HfTa2Cr8Al in P3m1 | r2SCAN | lightness (L*): 82 | CIE 1976 a* coordinate: 0.00 | yellowness (b*): 0.00 | CIELAB chroma C*: 0.00
KPbAs in P63mc | r2SCAN+rVV10 | bulk modulus K: 26 GPa
BaAu2GeSe2S2 in C2 | r2SCAN+rVV10 | V/N: 26.1 Å³/atom
KSbIF3 in P-1, 121Sb Mössbauer parameters | r2SCAN | Sb isomer shift δ (vs. InSb): -5.84 mm/s | e²qQ for Sb: 12.50 mm/s | electric field gradient Vzz at Sb: -28.5 ×10²¹ V/m² | ηQ(Sb): 0.35
VRuRh in P63/mmc | r2SCAN | formation enthalpy: -0.32 eV atom⁻¹
Cs2YPaSe4 in P2/m | HSE06 | calculated electronic band gap: 0.00 eV
MnAl in Pnma | r2SCAN | average Mn Bader charge: -0.49 e | average Al Bader charge: 0.49 e
ZrGeSe3S in Cmc21 | r2SCAN+rVV10 | hole effective mass along [001]: 0.31 m_e | hole mass along the b-axis: 0.95 m_e | m*h,a: 1.1 m_e